{"formula": "alpha-Al₂O₃", "sg": "R-3c", "case": "(Ca_Al–F_O) defect complex, in its lowest form at each charge", "xc": "r²SCAN", "remark": "the supercell may bias an open shell's anisotropy; not checked against measurements", "linear strain dependence of the formation energy under in-plane biaxial tension on (001), defect charge +1, Fermi level pinned at the valence band edge [meV/%]": -282, "dE_f/dε for uniaxial stress ∥ [100] (ε > 0 in tension, q = +1, EF = E_VBM, min. over orientations) [meV/%]": -142, "formation energy change per unit tensile strain under [100] uniaxial stress, highest value over orientations, q = +1, EF at the valence band maximum [meV/%]": -60}
{"formula": "tetragonal O₄SiZr", "sg": "I4₁/amd", "case": "(N_O–Y_Zr) defect complex, in its lowest form at each charge", "xc": "DD-r²SCAN", "remark": "the pair may not be bound; the supercell may bias an open shell's anisotropy; not checked against measurements", "linear strain dependence of the formation energy under in-plane biaxial tension on (001), defect charge -1, Fermi level pinned at the valence band edge [meV/%]": -209, "dE_f/dε for uniaxial stress ∥ [100] (ε > 0 in tension, q = -1, EF = E_VBM, min. over orientations) [meV/%]": -124, "formation energy change per unit tensile strain under [100] uniaxial stress, highest value over orientations, q = -1, EF at the valence band maximum [meV/%]": -75}
{"formula": "rutile GeO₂", "sg": "P4₂/mnm", "case": "(Ga_Ge–Ga_Ge) defect complex, in its lowest form at each charge", "xc": "HSEsol", "remark": "the supercell may bias an open shell's anisotropy; not checked against measurements", "dE_f/dε for biaxial strain in the (001) plane, tension positive, q = 0 [meV/%]": -122, "∂E_form/∂ε for [100] uniaxial loading with free lateral relaxation, tensile strain positive, charge 0 [meV/%]": -32}
{"formula": "HfZrO4", "sg": "Pc", "case": "Si on Hf's site next to W on Hf's site, an ordered alloy, in its lowest form at each charge", "xc": "DD-r²SCAN", "remark": "the supercell may bias an open shell's anisotropy; not checked against measurements", "dE_f/dε for biaxial strain in the (001) plane, tension positive, q = 0 [meV/%]": -74, "∂E_form/∂ε for [100] uniaxial loading with free lateral relaxation, tensile strain positive, charge 0 [meV/%]": -64}